DFT results

uncovered W(110) vs. NH2/NH-terminated amorphous Si3N4 (4.3 and 4.3 per nm² respectively), initial uptake of triethylaluminium after the inhibitor aniline (100 Pa; a full layer wherever it stays), precursor partial pressure 10 Pa / transition-state theory on r2SCAN+rVV10 (no better than guessing on published processes) (remark: this method missed its lab check on sticking probabilities; first steps on ideal surfaces, not a film's selectivity; one patch of a glass that a learned potential made; the slab has a lower form; this approach missed its lab check on selectivity; uptake on W(110) may be too high) / orders of magnitude by which uptake on W(110) is faster than on Si3N4 at 150 °C 0.0 / orders of magnitude by which uptake on W(110) is faster than on Si3N4 at 250 °C 0.1 / orders of magnitude by which uptake on W(110) is faster than on Si3N4 at 350 °C 0.6